{"formula": "Fe3Ge2(11-20)", "sg": "P-6m2", "case": "slab thickness = 3.9 Å", "xc": "DFT-PBEsol", "work function [eV]": 4.69}
{"formula": "hexagonal close-packed rhodium(11-20)", "case": "slab thickness = 5.5 Å", "xc": "DFT-PBE", "work function [eV]": 4.66, "expt.": "Rh (Fm-3m): work function = 4.65 eV (mean of literature values, surface cleanliness less certain)"}
{"formula": "Co4SiGe", "sg": "P21/m", "case": "(010) surface, 5.6 Å film", "xc": "DFT-PBEsol", "work function [eV]": 4.90}
{"formula": "TiMo(010)", "sg": "Cmmm", "case": "slab thickness = 11.6 Å", "xc": "DFT (LDA)", "work function [eV]": 4.84}
{"formula": "YbSi(001)", "sg": "Cmcm", "case": "slab thickness = 11.5 Å", "xc": "DFT-PBEsol", "work function [eV]": 3.48}
{"formula": "MoRuN2(100)", "sg": "Pnnm", "case": "slab thickness = 4.9 Å", "xc": "DFT-PBE", "work function [eV]": 4.85}
{"formula": "Co2CuAl", "case": "(001) thin film, ≈8-Å-thick layer with the outermost Al substituted by In, indices in the ordered crystal's lattice basis", "xc": "DFT-r2SCAN", "remark": "doubtful", "work function [eV]": 4.34}
{"formula": "ordered InP0.5Sb0.5(11-20)", "sg": "R-3m", "case": "slab thickness = 8.0 Å", "xc": "rev-vdW-DF2", "work function [eV]": 4.35}
{"formula": "marcasite-type chromium diantimonide(010)", "case": "slab thickness = 3.4 Å", "xc": "DFT-PBEsol", "remark": "not the ground state", "work function [eV]": 4.57}
{"formula": "CuAl(11-20)", "sg": "R-3m", "case": "slab thickness = 8.2 Å", "xc": "DFT-PBEsol", "work function [eV]": 4.55}
{"formula": "TiPdSi2(010)", "sg": "P2_1/m", "case": "slab thickness = 5.3 Å", "xc": "DFT-PBE", "work function [eV]": 4.35}
{"formula": "ZrVS2Se2", "sg": "Pm", "case": "sheet, 1 layer", "xc": "vdW-DF2", "work function [eV]": 5.75}
{"formula": "VS2 (vanadium disulfide)", "case": "neutral vacancy on the sulfur sublattice in a sheet, 36-atom simulation cell", "xc": "DFT-PBEsol", "remark": "doubtful", "work function [eV]": 5.23}
{"formula": "MoGeSi", "sg": "I4mm", "case": "(110) surface, 9.2 Å film", "xc": "BLYP", "work function [eV]": 3.87}
{"formula": "YCl", "sg": "R-3m", "case": "sheet, 1 layer", "xc": "PBE+D3(BJ)", "work function [eV]": 4.77}
{"formula": "AlB2-type zirconium diboride(11-20)", "case": "slab thickness = 9.4 Å", "xc": "DFT-r2SCAN", "work function [eV]": 3.94, "expt.": "ZrB2 (P6/mmm): work function = 3.7 eV (probably effective work function, type uncertain, thermionic emission)"}